Calculated properties

* RbInI4O12 (C2, #5), biaxially strained by +1% in the (001) plane, cell otherwise fixed: PBEsol (remark: doubtful) hole mass (harmonic mean over directions) 2.371 m_e
* SrPbH2O2ClBr (P3m1, #156), -0.8% [11-20] uniaxial strain: MS1 hole mass (harmonic mean over directions) 1.838 m_e, energy relative to the unstrained cell 0.207 meV/atom, uniaxial stress, positive in tension -0.339 GPa
* AgNCO (P21/m), at 4.5 GPa: r2SCAN+D3(BJ) (remark: doubtful) hole mass (harmonic mean over directions) 1.225 m_e
* Cs2NaCoC6N6 (Fm-3m), +3.6% biaxial strain in the (001) plane: HSE06 (remark: doubtful) hole mass (harmonic mean over directions) 5.099 m_e